According to DFT (PBEsol), Sr3Pt4Zn4 (I-43m) has an enthalpy of formation of -0.58 eV atom⁻¹.

At the HSE06 hybrid DFT level, a (110) surface slab of TiZrMg2 (~8 Å thick, outermost Mg replaced by Li) (remark: doubtful: the cells may be in different spin or electronic states, so their differences needn't come from the stated change) shows an electronic density of states near the Fermi level (within about 0.2 eV) of 0.587 states/eV per atom.

According to r2SCAN meta-GGA, the (001) surface of Pd5Ag2 (C2/c) (3.6 Å film) has an E_surf of 1.58 J/m2.

At the RPA@r2SCAN level, CdMg3B8 (P6/mmm) shows a mixing enthalpy with respect to P6/mmm MgB2 and P6/mmm CdB2 of 8.901 meV per atom.